Calculated properties

We ran optB88-vdW//rev-vdW-DF2 on decomposition of adsorbed COH to adsorbed OH and adsorbed atomic carbon on the Mo(321) surface (remark: the same calculation in rev-vdW-DF2 missed its lab check) and found that its activation barrier from the adsorbed reactant is 0.28 eV.

When CH2NC(CH3)NC* → CHNC(CH3)NC* + H* on Ru(0001) is calculated with r2SCAN+rVV10//rev-vdW-DF2 (remark: the same calculation in rev-vdW-DF2 missed its lab check), the activation barrier from the adsorbed reactant is 0.27 eV.

When the reaction Ti(N(CH3)2)3(Cp)* → Ti(N(CH3)2)3* + (Cp)* on Si-terminated C54-TiSi2(111) is calculated with rev-vdW-DF2 (remark: this method missed its lab check; a much lower path may exist; DFT didn't follow the whole path), the activation barrier from the adsorbed reactant is 1.17 eV and the energy of the transition state relative to the gas-phase reactant is -0.07 eV.

When the reaction W(N(CH3)2)2* → W(N(CH3)2)* + N(CH3)2* on Si-terminated tetragonal WSi2(112) is calculated with rev-vdW-DF2 (remark: this method missed its lab check), the activation barrier from the adsorbed reactant is 0.41 eV.